Computed values

According to r²SCAN, Ni<sub>9</sub>Si<sub>2</sub>As (P4/mmm) has a modulus of rigidity (G) of 104 GPa and an E of 272 GPa.
According to r²SCAN, Y<sub>7</sub>InN<sub>7</sub> (yttrium indium nitride) (P4/mmm) has a modulus of rigidity (G) of 99 GPa and an E of 236 GPa.
At the r²SCAN level, Pd<sub>18</sub>P<sub>23</sub>S<sub>13</sub> (P1) shows a modulus of rigidity (G) of 30 GPa and an E of 78 GPa.
At the r²SCAN+rVV10 level, Hf<sub>6</sub>C<sub>5</sub>As<sub>2</sub> (P-3m1) shows a modulus of rigidity (G) of 136 GPa and an E of 333 GPa.
At the r²SCAN level, Ti2TaAu2N2 (P63/mmc) shows a modulus of rigidity (G) of 72 GPa and an E of 195 GPa.
At the r²SCAN+rVV10 level, Cs<sub>3</sub>Li<sub>2</sub>CuTe<sub>3</sub> (cesium lithium copper telluride) (P-1) shows a modulus of rigidity (G) of 10 GPa and an E of 26 GPa.
According to r²SCAN+rVV10, ZnNiBr4 (Cmcm) has a modulus of rigidity (G) of 18 GPa and an E of 47 GPa.
According to r²SCAN+rVV10, Hg<sub>2</sub>Mo<sub>3</sub>I<sub>8</sub> (mercury molybdenum iodide) (P-1) has a modulus of rigidity (G) of 6 GPa and an E of 16 GPa.
At the r²SCAN level, intermetallic Hf<sub>6</sub>Pd<sub>16</sub>Ga<sub>7</sub> (Fm-3m) shows a modulus of rigidity (G) of 57 GPa and an E of 154 GPa.
According to r²SCAN, Ag<sub>5</sub>Sb (silver antimonide) (Pmmn) has a modulus of rigidity (G) of 22 GPa and an E of 60 GPa.
At the r²SCAN+rVV10 level, Zr<sub>3</sub>TaN<sub>4</sub> (zirconium tantalum nitride) (Pm-3m) shows a modulus of rigidity (G) of 160 GPa and an E of 405 GPa.
According to GGA-PBEsol, InGaW<sub>3</sub>O<sub>12</sub> (indium gallium tungsten oxide) (P2<sub>1</sub>3) has a modulus of rigidity (G) of 22 GPa and an E of 56 GPa.
At the r²SCAN+rVV10 level, Pt<sub>17</sub>Te<sub>31</sub> (platinum telluride) (P3m1) shows a modulus of rigidity (G) of 37 GPa and an E of 95 GPa.
According to DFT-LDA, MgHf15C8N8 (P1) has a modulus of rigidity (G) of 204 GPa and an E of 489 GPa.
According to r²SCAN, Zn2Ti3O8 (P63mc) has a modulus of rigidity (G) of 56 GPa and an E of 151 GPa.
According to r²SCAN, ZrP<sub>2</sub> (zirconium diphosphide) (Pnma) has a modulus of rigidity (G) of 85 GPa and an E of 210 GPa.